- Ir3Ru (space group Pm-3m, #221), Fe incorporated on the Ir sublattice (Fe_Ir), 1 in every 24 substituted: r²SCAN+rVV10 (remark: doubtful) net μ_spin per cell 2.88 Bohr magnetons
- In3Al2N5 (space group R-3m), neutral In vacancy (site 2 of 2), 40-atom cell: DFT (LDA) (remark: doubtful) net μ_spin per cell 0.053 Bohr magnetons, largest on-site spin moment 0.003 Bohr magnetons
- RuLi4H6 (space group R-3c, #167), neutral Ru on the Li site (Ru_Li) (8-fold site), supercell of 44 atoms: LMBJ net μ_spin per cell 1 Bohr magnetons, largest on-site spin moment 0.679 Bohr magnetons
- hafnium germanate (space group C2/c, #15), In incorporated on the Hf sublattice (In_Hf), 1 in every 4 substituted: mBJ net μ_spin per cell 1 Bohr magnetons, largest on-site spin moment 0.163 Bohr magnetons